Computed values

When H-terminated diamond(100)-(2×1), one H per dimer atom, at an adsorbed HCl density of 3.0 per nm² (surface area of 1.01 nm² per cell) is calculated with r²SCAN+rVV10 (remark: a rebuilt layer, which a real surface needn't reach), the number of broken back bonds in the cell is 1. When I-covered Rh(100) at a coverage of 10.5 I atoms/nm², starting from the clean surface (surface area of 1.15 nm² per cell) is calculated with r²SCAN+rVV10 (remark: a rebuilt layer, which a real surface needn't reach; its electronic state is in doubt; r2SCAN+rVV10's magnetism here may be an artefact), the number of broken back bonds in the cell is 8. When a rearranged form of bare monoclinic ZrO2(001), after replacing 11.2 O per nm² by S (surface area of 1.07 nm² per cell) is calculated with r²SCAN+rVV10 (remark: a rebuilt layer, which a real surface needn't reach), the number of broken back bonds in the cell is 6. We ran r²SCAN+rVV10 on silicon (100)-(2×1) with a single bromine on each dimer atom, after 6.8 Br per nm² are replaced by fluorine (surface area of 1.18 nm² per cell) and found that its number of broken back bonds in the cell is 0.